I4/mmm Ba₂HfS₄(001)/P2₁ HfZrO₄(001) [ferroelectric hafnia (100)] stack
functional: r2SCAN+rVV10 with HSE06 band edges
valence offset (film less substrate): 2.09 eV
conduction offset (film less substrate): -2.00 eV

Pmc2₁ ScAlN₂(010) [wurtzite (10-10)]/Fddd SrN₆(011) stack
functional: r2SCAN+rVV10 with HSE06 band edges
valence offset (film less substrate): 1.49 eV
conduction offset (film less substrate): 0.785 eV